With r2SCAN+rVV10, we obtain for Si(100)-(2×1) with one OH and one H on each dimer, all OH on the same side of the dimer row, after replacing 3.4 OH per nm² by Cl (1.18 nm² supercell) (remark: this method missed its lab check on level shifts) a vacuum level offset between the modified and unmodified surfaces (modified minus unmodified), referenced to the bulk-like region of the slab of 0.97 eV.
Calculations on fluorinated alpha-Al2O3(0001) with 15.3 bridging F/nm², following adsorption of 2.9 HF/nm² (1.37 nm² supercell) with rev-vdW-DF2//r2SCAN+rVV10 (remark: a rebuilt layer, which a real surface needn't reach) yield a vacuum level offset between the modified and unmodified surfaces (modified minus unmodified), referenced to the bulk-like region of the slab of -0.27 eV.
Calculations on HF-adsorbed a-HfO2 (2.5 HF/nm², initially bare surface) (1.20 nm² supercell) with r2SCAN+rVV10 (remark: a rebuilt layer, which a real surface needn't reach; one patch of a glass that a learned potential made) yield a vacuum level offset between the modified and unmodified surfaces (modified minus unmodified), referenced to the bulk-like region of the slab of -0.67 eV.
Calculations on HCl/m-ZrO2(-111) at a coverage of 10.5 HCl per nm², starting from the clean surface (1.33 nm² supercell) with HSE06//r2SCAN+rVV10 (remark: a rebuilt layer, which a real surface needn't reach) yield a vacuum level offset between the modified and unmodified surfaces (modified minus unmodified), referenced to the bulk-like region of the slab of 0.64 eV.
With RPBE//r2SCAN+rVV10, we obtain for initially bare wurtzite ZnO(10-10), after adsorbing 6.0 HBr per nm² (1.34 nm² cell) (remark: a rebuilt layer, which a real surface needn't reach) a vacuum level offset between the modified and unmodified surfaces (modified minus unmodified), referenced to the bulk-like region of the slab of 1.51 eV.
With rev-vdW-DF2//r2SCAN+rVV10, we obtain for Si0.5Ge0.5(100)-2×1 with one H per dimer atom, post-replacement of 1.6 H/nm² with F (1.23 nm² supercell) (remark: one random arrangement of the alloy; r2SCAN+rVV10 missed its lab check on level shifts) a vacuum level offset between the modified and unmodified surfaces (modified minus unmodified), referenced to the bulk-like region of the slab of 0.33 eV.
Calculations on a reconstructed, initially clean β-Ga2O3(010) slab with 2 F substituted for each of 0.7 O atoms per nm² (1.37 nm² supercell) with HSE06//r2SCAN+rVV10 (remark: a rebuilt layer, which a real surface needn't reach) yield a vacuum level offset between the modified and unmodified surfaces (modified minus unmodified), referenced to the bulk-like region of the slab of -0.43 eV.
With rev-vdW-DF2//r2SCAN+rVV10, we obtain for amorphous InGaZnO4 with OH (rearranged, 0.9 HCl adsorbed per nm²) (1.16 nm² supercell) (remark: a rebuilt layer, which a real surface needn't reach; one patch of a glass that a learned potential made) a vacuum level offset between the modified and unmodified surfaces (modified minus unmodified), referenced to the bulk-like region of the slab of 0.44 eV.
With r2SCAN+rVV10, we obtain for HF/AlN(10-10) (1.1 molecules nm⁻² adsorbed on the clean surface) (0.93 nm² supercell) a vacuum level offset between the modified and unmodified surfaces (modified minus unmodified), referenced to the bulk-like region of the slab of 0.46 eV.
With RPBE//r2SCAN+rVV10, we obtain for rearranged OH-terminated amorphous SiO2 with 2.8 OH/nm² replaced by F (1.45 nm² supercell) (remark: one patch of a glass that a learned potential made) a vacuum level offset between the modified and unmodified surfaces (modified minus unmodified), referenced to the bulk-like region of the slab of 0.63 eV.
Calculations on β-Si3N4(0001) with 6.0 OH and 6.0 NH per nm², after replacing 4.0 OH per nm² by F (1.50 nm² supercell) with rev-vdW-DF2//r2SCAN+rVV10 (remark: the starting surface has a lower form) yield a vacuum level offset between the modified and unmodified surfaces (modified minus unmodified), referenced to the bulk-like region of the slab of -0.26 eV.
Calculations on initially clean α-MoO3(010) after 1:2 replacement of oxygen by fluorine (1.5 O nm⁻² replaced) (1.29 nm² supercell) with rev-vdW-DF2//r2SCAN+rVV10 (remark: the slab may be too thin) yield a vacuum level offset between the modified and unmodified surfaces (modified minus unmodified), referenced to the bulk-like region of the slab of -0.08 eV.
With RPBE//r2SCAN+rVV10, we obtain for the GaN(0001) surface precovered with 3/4 ML OH and 1/4 ML H2O atop Ga, with 1.0 HCl per nm² then adsorbed (1.05 nm² supercell) (remark: the polar slab has an unscreened field; the starting surface has a lower form) a vacuum level offset between the modified and unmodified surfaces (modified minus unmodified), referenced to the bulk-like region of the slab of 0.38 eV.
Calculations on HCl/InP(110) (6.1 molecules nm⁻² adsorbed on the clean surface) (1.47 nm² supercell) with rev-vdW-DF2//r2SCAN+rVV10 (remark: a rebuilt layer, which a real surface needn't reach; r2SCAN+rVV10 missed its lab check on level shifts) yield a vacuum level offset between the modified and unmodified surfaces (modified minus unmodified), referenced to the bulk-like region of the slab of 0.86 eV.
With r2SCAN+rVV10, we obtain for 4H-SiC(0001), with one H on each top Si atom, after replacing 3.1 H per nm² by F (0.98 nm² cell) (remark: on the hexagonally stacked one of this polytype's two terraces; this method missed its lab check on level shifts) a vacuum level offset between the modified and unmodified surfaces (modified minus unmodified), referenced to the bulk-like region of the slab of 0.55 eV.
With RPBE//r2SCAN+rVV10, we obtain for SnO2(110) (rutile, fluorinated, 4.7 terminal + 4.7 bridging F per nm²) after 1:2 replacement of O by F at 0.8 O sites per nm² (1.29 nm² supercell) (remark: a rebuilt layer, which a real surface needn't reach; sensitive to the slab's thickness) a vacuum level offset between the modified and unmodified surfaces (modified minus unmodified), referenced to the bulk-like region of the slab of -0.28 eV.
Calculations on a rearranged surface-fluorinated rutile TiO2(110) slab (terminal F_t and bridging F_br) with HF adsorbed at an areal density of 0.9 nm⁻² (1.15 nm² supercell) with rev-vdW-DF2//r2SCAN+rVV10 (remark: sensitive to the slab's thickness) yield a vacuum level offset between the modified and unmodified surfaces (modified minus unmodified), referenced to the bulk-like region of the slab of -0.06 eV.
With HSE06//r2SCAN+rVV10, we obtain for HCl-treated bixbyite In2O3(111) (bare before treatment, 0.6 HCl/nm² adsorbed) (1.78 nm² supercell) a vacuum level offset between the modified and unmodified surfaces (modified minus unmodified), referenced to the bulk-like region of the slab of -0.02 eV.